With r2SCAN+rVV10, we obtain for RbTcCl6 [R-3m] a unscreened plasma energy of free electrons of 0.91 eV, a least unscreened plasma energy over polarisations of 0.73 eV, a lowest plasmon of 22.93 eV, a sunlight absorbed by an opaque piece of 83 %, a daylight through a 10 nm film of 69 % and a width of hyperbolic range of 0.00 eV. Calculations on TiTaSi2Sb2 [P4mm] with DFT-r2SCAN yield an elastic constant (C11) of 240 GPa, an elastic constant (C12) of 77.2 GPa, an elastic constant (C13) of 74.6 GPa, an elastic constant (C33) of 247 GPa, an elastic constant (C44) of 114 GPa and an elastic constant (C66) of 129 GPa. With r2SCAN+U+rVV10, we obtain for Fe3(O2)4(PO4)2 [P-1] a largest spin moment within a sphere of 3.77 μB. With r2SCAN+rVV10 shifted to the HSE06 gap, we obtain for K3Gd(C2O4)3·3H2O [P-1] a refractive index at 589 nm (at 36° from c) of 1.54, a refractive index at 589 nm (at 42° from a) of 1.59 and a refractive index at 589 nm (at 32° from b) of 1.68. Calculations on CsCl-type IrAl with DFT-r2SCAN yield a unscreened plasma energy of free electrons of 4.35 eV, a lowest plasmon of 21.41 eV, a sunlight absorbed by an opaque piece of 49 %, a daylight through a 10 nm film of 34 % and a mean interband ε2 from 800 to 2500 nm of 25. Calculations on Pt2Ga2O7 [Fd-3m] with DFT-r2SCAN yield an energy above hull of 107 meV/atom, a cohesive energy of 4.54 eV/atom, a density of 9.44 g/cm³ and a formation energy with spin-orbit coupling of -1.192 eV/atom. With DFT-r2SCAN, we obtain for HoNiB4 [I4/mmm] a unscreened plasma energy of free electrons of 2.82 eV, a lowest plasmon of 19.86 eV, a sunlight absorbed by an opaque piece of 49 %, a daylight through a 10 nm film of 30 %, a width of hyperbolic range of 0.00 eV and a mean interband ε2 from 800 to 2500 nm of 29. Calculations on CaZn2GaGe [Imm2] with DFT-r2SCAN yield an electrons per atom (filled shells, Zn 3d) of 10, a band centre from the Fermi level (filled shells, Zn 3d) of -7.87 eV, an electrons per atom (filled shells, Ga 4s) of 1.4, a band centre from the Fermi level (filled shells, Ga 4s) of -6.74 eV, an electrons per atom (filled shells, Ga 4p) of 2.9 and a band centre from the Fermi level (filled shells, Ga 4p) of -3.79 eV. With DFT-r2SCAN, we obtain for Mn3CoB4 [Pm] an elastic constant (C11) of 510 GPa, an elastic constant (C12) of 152 GPa, an elastic constant (C13) of 146 GPa, an elastic constant (C22) of 522 GPa, an elastic constant (C23) of 182 GPa and an elastic constant (C33) of 374 GPa. With DFT-r2SCAN, we obtain for TaNb3Mo [Cm] a colour CIELAB (L*) of 81, a colour CIELAB (a*) of 0.00, a colour CIELAB (b*) of 1 and a colour CIELAB (C*) of 1. Calculations on C30H18N10PtS6 [P-1] with r2SCAN+rVV10 yield a volume of 11.7 Å³/atom. With DFT-r2SCAN, we obtain for PtTi3N2 [P63/mmc] a states at the Fermi level per eV per atom of its element (Pt 5d) of 0.30, a states at the Fermi level per eV per atom of its element (Ti 3d) of 0.65 and a states at the Fermi level per eV per atom of its element (N 2p) of 0.075. Calculations on Li2MgTiO4 [I-4m2] with DFT-r2SCAN yield a volume of 8.9 Å³/atom. Calculations on Cm5Nb2O12 [C2/m] with DFT-r2SCAN yield a mean Bader charge (Cm) of 2.13 e, a mean Bader charge (Nb) of 2.62 e and a mean Bader charge (O) of -1.32 e. With r2SCAN+rVV10, we obtain for BaCu [P63/mmc] a wavelength (dip in reflectance) of 440 nm and a reflectance (dip in reflectance) of 37 %. With r2SCAN+rVV10, we obtain for BaSrAsH [P63mc] an electron effective mass of 1.80 m_e.